the reaction CHCHO* → HCO* + CH* on Ir(211) by optB88-vdW//rev-vdW-DF2 (remark: the same calculation in rev-vdW-DF2 missed its lab check) => activation energy (Ea) relative to the adsorbed reactant state 1.07 eV